Relaxed structures from a DFT study of SiH3SiH2SiH2 adsorbed on Si-terminated TaSi2(10-12) precovered with 7.9 Br per nm²

They can include metastable forms and reference structures, such as a clean host or a free molecule. Learned potentials proposed many of the starting structures, and made any amorphous part.

A slab (Br12H7Si63Ta27), relaxed in rev-vdW-DF2 with the first 45 atoms held:
109
Lattice="14.3049 0 0 -4.6427 10.6756 0 0 0 27.5" pbc="T T F"
Si 10.787 1.638 6
Si 6.519 2.264 6.038
Si -0.298 5.197 6
Si 9.74 5.822 6.038
Si 2.923 8.755 6
Si -1.344 9.381 6.038
Si 13.721 0.529 6.488
Si 2.636 4.087 6.488
Si 5.857 7.646 6.488
Ta 8.317 0.564 6.88
Si 4.068 1.101 6.86
Ta 11.538 4.123 6.88
Si 7.289 4.66 6.86
Ta 0.454 7.681 6.88
Si 10.509 8.218 6.86
Ta 0.257 3.004 7.31
Ta 3.478 6.563 7.31
Ta 6.698 10.121 7.31
Ta 1.67 0.107 7.74
Ta 4.891 3.665 7.74
Ta 8.112 7.224 7.74
Si 9.069 3.049 7.759
Si -2.015 6.607 7.759
Si 1.205 10.166 7.759
Si 12.182 1.921 8.132
Si 1.098 5.48 8.132
Si 4.319 9.038 8.132
Si 6.761 2.045 8.581
Si 2.493 2.671 8.62
Si 9.981 5.604 8.581
Si 5.714 6.229 8.62
Si -1.103 9.162 8.581
Si 8.935 9.788 8.62
Si 9.695 0.936 9.069
Si -1.389 4.494 9.069
Si 1.831 8.053 9.069
Si 0.042 1.508 9.442
Si 3.263 5.067 9.442
Si 6.483 8.625 9.442
Ta 4.291 0.971 9.461
Ta 7.512 4.53 9.461
Ta 10.733 8.088 9.461
Ta 10.536 3.411 9.891
Ta -0.548 6.97 9.891
Ta 2.672 10.528 9.891
Ta 0.855 4.051 10.233
Ta 11.956 0.52 10.301
Si 5.052 3.465 10.294
Si 8.266 7.017 10.32
Ta 4.09 7.626 10.322
Si -2.785 10.581 10.349
Si 8.187 2.308 10.688
Si 11.38 5.871 10.692
Si 0.294 9.42 10.685
Si 2.741 2.473 11.104
Si 4.916 10.22 11.15
Si 9.126 9.566 11.215
Si 12.771 3.076 11.323
Si 5.885 6.02 11.271
Si 1.676 6.635 11.281
Si 5.696 1.325 11.703
Si 8.893 4.915 11.708
Si -2.179 8.479 11.761
Ta 3.495 4.912 11.961
Ta 6.729 8.558 11.954
Ta 0.354 1.437 12.06
Si -0.822 5.515 12.138
Si 2.399 9.044 12.109
Si 10.427 1.967 12.15
Ta 6.529 3.763 12.367
Ta 9.758 7.336 12.396
Ta 3.289 0.303 12.525
Ta 7.979 0.832 12.822
Si 1.09 4.325 12.787
Si 12.022 0.363 12.933
Ta 11.11 4.47 12.87
Ta 0.061 8.008 12.879
Si 4.409 7.999 12.926
Si 4.236 2.73 13.155
Si 7.36 6.323 13.248
Si -3.728 9.863 13.167
Si 8.787 3.144 13.459
Si 0.946 10.379 13.591
Si -2.282 6.756 13.756
Si 5.318 10.086 13.825
Si 1.98 2.444 13.915
Br 3.814 6.189 14.3
Si 13.511 1.505 14.36
Br 9.304 8.622 14.739
H 8.02 1.077 14.805
Br -1.533 3.655 14.922
Br 5.691 3.27 15.012
Br -1.929 10.168 15.075
Br 0.811 7.424 15.205
Br 9.6 4.206 15.306
Si 6.899 0.1 15.434
Br 7.004 6.457 15.525
H 2.943 9.466 15.618
Br 2.034 3.046 16.1
Br -2.401 6.77 16.081
Br 5.734 9.854 16.063
Br 13.618 0.759 16.483
Si 6.516 0.891 17.615
H 6.544 2.379 17.719
H 3.346 0.714 17.953
H -0.204 9.209 18.066
H 7.682 0.337 18.375
Si -0.114 10.643 18.467
H 4.567 0.065 19.958

A slab (Br12H7Si63Ta27), relaxed in rev-vdW-DF2 with the first 45 atoms held:
109
Lattice="14.3049 0 0 -4.6427 10.6756 0 0 0 27.5" pbc="T T F"
Si 10.787 1.638 6
Si 6.519 2.264 6.038
Si -0.298 5.197 6
Si 9.74 5.822 6.038
Si 2.923 8.755 6
Si -1.344 9.381 6.038
Si 13.721 0.529 6.488
Si 2.636 4.087 6.488
Si 5.857 7.646 6.488
Ta 8.317 0.564 6.88
Si 4.068 1.101 6.86
Ta 11.538 4.123 6.88
Si 7.289 4.66 6.86
Ta 0.454 7.681 6.88
Si 10.509 8.218 6.86
Ta 0.257 3.004 7.31
Ta 3.478 6.563 7.31
Ta 6.698 10.121 7.31
Ta 1.67 0.107 7.74
Ta 4.891 3.665 7.74
Ta 8.112 7.224 7.74
Si 9.069 3.049 7.759
Si -2.015 6.607 7.759
Si 1.205 10.166 7.759
Si 12.182 1.921 8.132
Si 1.098 5.48 8.132
Si 4.319 9.038 8.132
Si 6.761 2.045 8.581
Si 2.493 2.671 8.62
Si 9.981 5.604 8.581
Si 5.714 6.229 8.62
Si -1.103 9.162 8.581
Si 8.935 9.788 8.62
Si 9.695 0.936 9.069
Si -1.389 4.494 9.069
Si 1.831 8.053 9.069
Si 0.042 1.508 9.442
Si 3.263 5.067 9.442
Si 6.483 8.625 9.442
Ta 4.291 0.971 9.461
Ta 7.512 4.53 9.461
Ta 10.733 8.088 9.461
Ta 10.536 3.411 9.891
Ta -0.548 6.97 9.891
Ta 2.672 10.528 9.891
Ta 11.934 0.485 10.236
Si 5.048 3.442 10.324
Ta 0.873 4.067 10.319
Ta 4.091 7.644 10.309
Si -2.812 10.586 10.29
Si 8.303 7.027 10.354
Si 8.154 2.307 10.697
Si 11.379 5.869 10.69
Si 0.318 9.433 10.672
Si 1.701 6.665 11.139
Si 9.184 9.59 11.108
Si 5.902 6.008 11.21
Si 2.672 2.454 11.251
Si 12.768 3.065 11.273
Si 4.89 10.182 11.324
Si -2.184 8.468 11.676
Si 5.664 1.33 11.77
Si 8.915 4.925 11.771
Ta 0.285 1.356 11.955
Ta 3.511 5.007 11.95
Si 10.282 1.953 12.127
Si -0.782 5.443 12.057
Ta 6.798 8.56 12.056
Si 2.487 9.121 12.173
Ta 3.303 0.198 12.372
Ta 6.549 3.78 12.391
Ta 9.72 7.428 12.56
Si 12.203 0.77 12.788
Ta 0.076 7.928 12.77
Ta 7.906 0.932 12.907
Si 1.21 4.42 12.912
Ta 11.172 4.429 12.877
Si 4.097 7.516 12.95
Si 7.347 6.307 13.148
Si 4.16 2.782 13.209
Si -3.634 9.855 13.172
Si -2.246 6.765 13.46
Si 0.835 10.236 13.605
Si 8.839 3.212 13.749
Si 2.047 6.511 13.829
Si 8.409 9.535 13.929
Br 0.65 2.638 14.306
Si 5.627 8.626 14.353
H 7.373 1.369 14.785
Br 6.136 5.076 14.75
Br 9.727 0.177 14.883
Br -2.224 10.497 15.009
Br 9.199 6.69 15.128
Br 11.999 3.965 15.194
Br -0.966 7.4 15.288
Si 6.529 0.22 15.511
Br 3.983 2.77 15.512
H 2.723 9.681 15.78
Br 8.794 3.296 16.081
Br 2.335 6.102 16.061
Br 8.458 10.135 16.113
Br 5.628 7.887 16.482
Si 6.074 1.078 17.653
H 5.998 2.563 17.723
H 2.917 0.688 18.029
H -0.495 9.262 18.065
H 7.27 0.613 18.428
Si 4.159 0.014 18.508
H 4.197 0.056 20

A slab (Br12H7Si63Ta27), relaxed in rev-vdW-DF2 with the first 45 atoms held:
109
Lattice="14.3049 0 0 -4.6427 10.6756 0 0 0 27.5" pbc="T T F"
Si 10.787 1.638 6
Si 6.519 2.264 6.038
Si -0.298 5.197 6
Si 9.74 5.822 6.038
Si 2.923 8.755 6
Si -1.344 9.381 6.038
Si 13.721 0.529 6.488
Si 2.636 4.087 6.488
Si 5.857 7.646 6.488
Ta 8.317 0.564 6.88
Si 4.068 1.101 6.86
Ta 11.538 4.123 6.88
Si 7.289 4.66 6.86
Ta 0.454 7.681 6.88
Si 10.509 8.218 6.86
Ta 0.257 3.004 7.31
Ta 3.478 6.563 7.31
Ta 6.698 10.121 7.31
Ta 1.67 0.107 7.74
Ta 4.891 3.665 7.74
Ta 8.112 7.224 7.74
Si 9.069 3.049 7.759
Si -2.015 6.607 7.759
Si 1.205 10.166 7.759
Si 12.182 1.921 8.132
Si 1.098 5.48 8.132
Si 4.319 9.038 8.132
Si 6.761 2.045 8.581
Si 2.493 2.671 8.62
Si 9.981 5.604 8.581
Si 5.714 6.229 8.62
Si -1.103 9.162 8.581
Si 8.935 9.788 8.62
Si 9.695 0.936 9.069
Si -1.389 4.494 9.069
Si 1.831 8.053 9.069
Si 0.042 1.508 9.442
Si 3.263 5.067 9.442
Si 6.483 8.625 9.442
Ta 4.291 0.971 9.461
Ta 7.512 4.53 9.461
Ta 10.733 8.088 9.461
Ta 10.536 3.411 9.891
Ta -0.548 6.97 9.891
Ta 2.672 10.528 9.891
Ta 0.855 4.046 10.233
Ta 11.951 0.523 10.302
Si 5.058 3.47 10.303
Si 8.263 6.997 10.319
Ta 4.096 7.617 10.317
Si -2.782 10.587 10.355
Si 8.179 2.317 10.672
Si 11.38 5.884 10.681
Si 0.295 9.428 10.689
Si 2.738 2.469 11.11
Si 4.917 10.216 11.14
Si 9.118 9.566 11.21
Si 12.763 3.062 11.31
Si 5.896 5.996 11.269
Si 1.683 6.622 11.271
Si 5.681 1.351 11.684
Si 8.861 4.905 11.773
Si -2.174 8.485 11.773
Ta 3.502 4.912 11.956
Ta 6.728 8.552 11.951
Ta 0.346 1.448 12.063
Si -0.802 5.5 12.134
Si 2.445 9.001 12.06
Si 10.338 1.977 12.15
Ta 6.544 3.74 12.4
Ta 9.767 7.333 12.379
Ta 3.274 0.307 12.564
Ta 7.948 0.828 12.782
Si 1.108 4.328 12.797
Ta 11.114 4.478 12.806
Si 11.95 0.365 12.935
Ta 0.084 7.987 12.87
Si 4.429 7.951 12.906
Si -3.743 9.872 13.146
Si 4.214 2.737 13.172
Si 7.401 6.332 13.24
Si 0.973 10.317 13.452
Si 8.827 3.155 13.658
Si -2.273 6.745 13.709
Si 5.257 10.043 13.827
Si 1.938 2.427 13.944
Si 13.423 1.524 14.338
Br 3.878 6.192 14.321
Br 9.362 8.643 14.741
Br 12.593 3.667 14.904
Br 5.612 3.361 15.01
Br -1.876 10.248 15.139
Br 0.874 7.512 15.197
Br 6.892 0.263 15.278
Br 7.338 6.234 15.543
Si 9.354 3.3 15.984
Br -2.37 6.758 16.017
Br 5.551 9.563 16.042
H 10.295 2.139 16.117
Br 1.949 3.04 16.119
H 10.105 4.552 16.294
Br 13.463 0.776 16.465
H 7.12 1.77 17.799
Si 7.851 3.073 17.783
H 6.859 4.187 17.874
H 10.342 2.059 19.474
Si 9.344 3.164 19.599
H 10.068 4.47 19.58
H 8.625 3.024 20.902

A slab (Br12H7Si63Ta27), relaxed in rev-vdW-DF2 with the first 45 atoms held:
109
Lattice="14.3049 0 0 -4.6427 10.6756 0 0 0 27.5" pbc="T T F"
Si 10.787 1.638 6
Si 6.519 2.264 6.038
Si -0.298 5.197 6
Si 9.74 5.822 6.038
Si 2.923 8.755 6
Si -1.344 9.381 6.038
Si 13.721 0.529 6.488
Si 2.636 4.087 6.488
Si 5.857 7.646 6.488
Ta 8.317 0.564 6.88
Si 4.068 1.101 6.86
Ta 11.538 4.123 6.88
Si 7.289 4.66 6.86
Ta 0.454 7.681 6.88
Si 10.509 8.218 6.86
Ta 0.257 3.004 7.31
Ta 3.478 6.563 7.31
Ta 6.698 10.121 7.31
Ta 1.67 0.107 7.74
Ta 4.891 3.665 7.74
Ta 8.112 7.224 7.74
Si 9.069 3.049 7.759
Si -2.015 6.607 7.759
Si 1.205 10.166 7.759
Si 12.182 1.921 8.132
Si 1.098 5.48 8.132
Si 4.319 9.038 8.132
Si 6.761 2.045 8.581
Si 2.493 2.671 8.62
Si 9.981 5.604 8.581
Si 5.714 6.229 8.62
Si -1.103 9.162 8.581
Si 8.935 9.788 8.62
Si 9.695 0.936 9.069
Si -1.389 4.494 9.069
Si 1.831 8.053 9.069
Si 0.042 1.508 9.442
Si 3.263 5.067 9.442
Si 6.483 8.625 9.442
Ta 4.291 0.971 9.461
Ta 7.512 4.53 9.461
Ta 10.733 8.088 9.461
Ta 10.536 3.411 9.891
Ta -0.548 6.97 9.891
Ta 2.672 10.528 9.891
Ta 11.931 0.488 10.238
Si 5.047 3.446 10.321
Ta 0.868 4.066 10.322
Si 8.298 7.022 10.34
Ta 4.092 7.645 10.322
Si -2.819 10.581 10.287
Si 8.153 2.308 10.701
Si 11.377 5.866 10.692
Si 0.305 9.422 10.67
Si 5.954 6.03 11.104
Si 1.718 6.633 11.132
Si 9.179 9.595 11.098
Si 2.655 2.442 11.239
Si 12.761 3.061 11.289
Si 4.887 10.189 11.32
Si 8.925 4.907 11.713
Si -2.196 8.446 11.67
Si 5.678 1.309 11.752
Ta 0.278 1.351 11.959
Ta 6.783 8.556 12.046
Si 10.262 1.959 12.131
Ta 3.598 5.021 12.088
Si -0.795 5.438 12.07
Si 2.433 9.16 12.145
Ta 3.294 0.177 12.366
Ta 6.51 3.808 12.379
Ta 9.717 7.431 12.522
Si 12.188 0.778 12.787
Ta 0.062 7.91 12.767
Ta 7.907 0.932 12.91
Si 1.236 4.421 12.91
Ta 11.137 4.415 12.888
Si 4.061 7.66 12.95
Si 7.366 6.289 13.103
Si 4.13 2.624 13.208
Si -3.638 9.83 13.166
Si -2.284 6.752 13.477
Si 0.801 10.22 13.62
Si 8.73 3.258 13.76
Si 2.033 6.568 13.831
Si 8.397 9.535 13.895
Br 0.616 2.661 14.315
Br 5.301 5.196 14.345
Si 5.655 8.665 14.363
H 7.382 1.311 14.794
Br 9.769 0.218 14.921
Br 8.881 6.534 15.004
Br -2.278 10.447 15.011
Br 11.832 3.907 15.246
Br -0.973 7.37 15.293
Si 6.579 0.123 15.499
Br 4.029 2.558 15.53
H 2.776 9.568 15.675
Br 8.457 3.403 16.086
Br 2.29 6.096 16.064
Br 8.469 10.046 16.106
Br 5.627 7.84 16.462
Si 6.182 0.855 17.693
H 5.907 2.31 17.836
H 0.011 8.778 18.097
H -1.515 10.673 18.058
H 7.46 0.513 18.396
Si -0.192 10.188 18.547
H -0.172 10.227 20.04

A slab (Br12Si60Ta27), relaxed in rev-vdW-DF2 with the first 45 atoms held:
99
Lattice="14.3049 0 0 -4.6427 10.6756 0 0 0 27.5" pbc="T T F"
Si 10.787 1.638 6
Si 6.519 2.264 6.038
Si -0.298 5.197 6
Si 9.74 5.822 6.038
Si 2.923 8.755 6
Si -1.344 9.381 6.038
Si 13.721 0.529 6.488
Si 2.636 4.087 6.488
Si 5.857 7.646 6.488
Ta 8.317 0.564 6.88
Si 4.068 1.101 6.86
Ta 11.538 4.123 6.88
Si 7.289 4.66 6.86
Ta 0.454 7.681 6.88
Si 10.509 8.218 6.86
Ta 0.257 3.004 7.31
Ta 3.478 6.563 7.31
Ta 6.698 10.121 7.31
Ta 1.67 0.107 7.74
Ta 4.891 3.665 7.74
Ta 8.112 7.224 7.74
Si 9.069 3.049 7.759
Si -2.015 6.607 7.759
Si 1.205 10.166 7.759
Si 12.182 1.921 8.132
Si 1.098 5.48 8.132
Si 4.319 9.038 8.132
Si 6.761 2.045 8.581
Si 2.493 2.671 8.62
Si 9.981 5.604 8.581
Si 5.714 6.229 8.62
Si -1.103 9.162 8.581
Si 8.935 9.788 8.62
Si 9.695 0.936 9.069
Si -1.389 4.494 9.069
Si 1.831 8.053 9.069
Si 0.042 1.508 9.442
Si 3.263 5.067 9.442
Si 6.483 8.625 9.442
Ta 4.291 0.971 9.461
Ta 7.512 4.53 9.461
Ta 10.733 8.088 9.461
Ta 10.536 3.411 9.891
Ta -0.548 6.97 9.891
Ta 2.672 10.528 9.891
Ta 0.857 4.044 10.237
Ta 11.955 0.516 10.311
Si 5.051 3.465 10.3
Si 8.268 7.016 10.326
Ta 4.086 7.625 10.323
Si -2.778 10.584 10.356
Si 8.181 2.325 10.677
Si 11.386 5.87 10.691
Si 0.287 9.439 10.686
Si 2.747 2.461 11.118
Si 9.125 9.569 11.232
Si 4.913 10.213 11.156
Si 12.765 3.061 11.329
Si 5.876 6.012 11.279
Si 1.674 6.633 11.287
Si 5.654 1.33 11.675
Si 8.888 4.897 11.726
Si -2.18 8.484 11.76
Ta 3.488 4.894 11.973
Ta 6.723 8.555 11.958
Ta 0.369 1.439 12.059
Si 10.403 1.979 12.137
Si 2.393 9.024 12.061
Si -0.805 5.54 12.165
Ta 6.537 3.755 12.373
Ta 9.769 7.328 12.4
Ta 3.336 0.282 12.545
Ta 7.923 0.834 12.75
Si 1.078 4.297 12.791
Ta 11.115 4.479 12.869
Si 4.404 8.016 12.937
Ta 0.074 8.07 12.873
Si 11.893 0.32 12.989
Si 4.264 2.721 13.201
Si 7.36 6.322 13.245
Si -3.715 9.867 13.188
Si 8.779 3.11 13.505
Si 1.115 10.455 13.633
Si -2.234 6.76 13.759
Si 2.003 2.427 13.915
Si 5.141 10.109 13.929
Si 13.458 1.448 14.335
Br 3.781 6.189 14.296
Br 9.339 8.574 14.756
Br -1.544 3.612 14.908
Br 5.715 3.192 15.053
Br -1.939 10.155 15.068
Br 0.972 7.889 15.239
Br 9.619 4.283 15.287
Br 6.965 6.471 15.507
Br 2.006 2.982 16.106
Br -2.234 6.744 16.072
Br 5.424 9.776 16.155
Br 13.524 0.707 16.464
